{"formula": "reduced-density amorphous InGaZnO4 (ρ = 4.75 g cm⁻³)", "case": "O atom (bonded to 2 In and 2 Zn; 3.69 Å from the defect) at an O vacancy holding one H (charge +1; as H on metal; the missing O was bonded to 2 In and 1 Ga; nearest metals Ga at 1.9 Å, In at 2.4 Å, In at 2.9 Å, Zn at 3.3 Å and Zn at 4.0 Å)", "xc": "HSE06 on r2SCAN geometries", "remark": "such values missed their lab check; a learned potential made the glass", "¹⁷O NMR quadrupolar coupling parameter C_Q [MHz]": -2.77}
{"formula": "amorphous gallium zinc oxide with an atomic Ga:Zn ratio of 2:1", "case": "O atom (bonded to 1 Ga and 2 Zn; 3.07 Å from the defect) at an O vacancy holding one H (charge +1; as H on metal; the missing O was bonded to 2 Ga and 1 Zn; nearest metals Ga at 1.8 Å, Zn at 2.0 Å, Ga at 2.5 Å, Zn at 3.1 Å and Ga at 3.3 Å)", "xc": "HSE06 on r2SCAN geometries", "remark": "such values missed their lab check; a learned potential made the glass", "¹⁷O NMR quadrupolar coupling parameter C_Q [MHz]": 5.28}
{"formula": "amorphous In-Ga-Zn oxide (In:Ga:Zn = 2:1:1)", "case": "O atom (bonded to 3 In and 1 Ga at 2.01 to 2.27 Å), defect-free, quenched sample 4", "xc": "LAK on r2SCAN geometries", "remark": "such values missed their lab check; a learned potential made the glass; the sign means little, as η is near 1", "¹⁷O NMR quadrupolar coupling parameter C_Q [MHz]": -1.95}